## loss of H⁺ from [Mg(C4H5O6)(H2O)5]⁺ to give [Mg(C4H4O6)(H2O)5] in water, ligand, in any protonation state: L-tartrate
ωB97M-V/C-PCM//B3LYP-D4 with no outer waters and a literature proton hydration energy results
remark: the same calculation in ωB97M-V/SMD missed its lab check
pKa at 25 °C: -0.3

## reaction [B(C2H3O2)(OH)2] + H2O ⇌ [B(C2H3O2)(OH)3]⁻ + H⁺ in aqueous solution, ligand, in any protonation state: acetate
ωB97M-V/SMD//B3LYP-D4 with 12 explicit outer waters results
remark: this method missed its lab check; the method's mean absolute error on like measurements is 1.6 log units
pKa at 25 °C: 0.5
standard Gibbs energy of reaction at 25 °C: 2.8 kJ/mol

## formation of the [Cu(CH2N5)2(OH)(H2O)2]⁻ anion by H⁺ release from aqueous [Cu(CH2N5)2(H2O)3], ligand, in any protonation state: 5-aminotetrazolate
PBE0-D3(BJ)/SMD//B3LYP-D4 with no outer waters and a literature proton hydration energy results
remark: the same calculation in ωB97M-V/SMD missed its lab check; the method's mean absolute error on like measurements is 4.1 log units
pKa at 25 °C: 9.1

## aqueous acid–base equilibrium [Ti(C2O4)2(H2O)3] ⇌ [Ti(C2O4)2(OH)(H2O)]⁻ + H⁺ + H2O, ligand, in any protonation state: oxalate
ωB97M-V/SMD//B3LYP-D4 with 12 explicit outer waters plus a DLPNO-CCSD(T) correction found without them results
remark: the same calculation in ωB97M-V/SMD missed its lab check; the method's mean absolute error on like measurements is 1.9 log units
pKa at 25 °C: -2.7

## formation of the [Pb(C4H3O6)(H2O)]⁻ anion by H⁺ release from aqueous [Pb(C4H4O6)(H2O)], ligand, in any protonation state: L-tartrate
ωB97M-V/C-PCM//B3LYP-D4 with no outer waters and a literature proton hydration energy results
remark: the same calculation in ωB97M-V/SMD missed its lab check
pKa at 25 °C: 6.9

## acid-base equilibrium Ba(C2H3O2)(H2O)8⁺ = Ba(C2H3O2)(OH)(H2O)4⁰ + 3 H2O + H⁺ in aqueous medium, ligand, in any protonation state: acetate
PBE0-D3(BJ)/SMD//B3LYP-D4 with no outer waters and a literature proton hydration energy results
remark: the same calculation in ωB97M-V/SMD missed its lab check; the method's mean absolute error on like measurements is 4.1 log units
pKa at 25 °C: 17.3

## loss of H⁺ and H2O from [Co(C2H6O7P2)(H2O)4]⁺ to give [Co(C2H5O7P2)(H2O)3] in water, ligand, in any protonation state: 1-hydroxyethane-1,1-diphosphonate
ωB97M-V/C-PCM//B3LYP-D4 with no outer waters and a literature proton hydration energy results
remark: the same calculation in ωB97M-V/SMD missed its lab check; a ligand is largely a radical, so the oxidation state is only formal
pKa at 25 °C: -7.4

## the aqueous equilibrium [Bi(C6H4O2)(H2O)3]⁺ ⇌ [Bi(C6H4O2)(OH)(H2O)2] + H⁺, ligand, in any protonation state: catecholate
r2SCAN-D4/SMD//B3LYP-D4 with 12 explicit outer waters results
remark: the same calculation in ωB97M-V/SMD missed its lab check; the method's mean absolute error on like measurements is 2.6 log units
pKa at 25 °C: 2.2

## Pb(C6H6O7)(H2O)5(aq) = Pb(C6H5O7)(H2O)2⁻ + 3 H2O + H⁺, ligand, in any protonation state: citrate
r2SCAN-D4/SMD//B3LYP-D4 with 12 explicit outer waters results
remark: the same calculation in ωB97M-V/SMD missed its lab check; the method's mean absolute error on like measurements is 2.6 log units
pKa at 25 °C: 1.9

## dissociation of [Bi(C6H5N3)(H2O)7]³⁺ into [Bi(C6H5N3)(OH)(H2O)6]²⁺ and H⁺ in water, ligand, in any protonation state: benzotriazole
ωB97M-V/SMD//B3LYP-D4 with 12 explicit outer waters results
remark: this method missed its lab check; the method's mean absolute error on like measurements is 1.6 log units
pKa at 25 °C: 0.5
standard Gibbs energy of reaction at 25 °C: 3.0 kJ/mol

## aqueous equilibrium [Cu(C10H12N2O8)]²⁻ + H2O ⇌ [Cu(C10H12N2O8)(OH)]³⁻ + H⁺, ligand, in any protonation state: ethylenediaminetetraacetate
ωB97M-V/SMD//B3LYP-D4 with 12 explicit outer waters results
remark: this method missed its lab check; the method's mean absolute error on like measurements is 1.6 log units
pKa at 25 °C: 9.8
standard Gibbs energy of reaction at 25 °C: 55.7 kJ/mol

## ionization of [Sc(C2H5NO2)(OH)(H2O)4]²⁺ in water to H⁺ and the conjugate base [Sc(C2H4NO2)(OH)(H2O)4]⁺, ligand, in any protonation state: glycinate
ωB97M-V/SMD//B3LYP-D4 with no outer waters and a literature proton hydration energy results
remark: this method missed its lab check; the method's mean absolute error on like measurements is 4.1 log units
pKa at 25 °C: 2.2
standard Gibbs energy of reaction at 25 °C: 12.7 kJ/mol